Calculated properties

DFT (LDA) gives RuCo$_{3}$GeSi$_{3}$ (R3, no. 146) a theoretical band gap of 0.00 eV.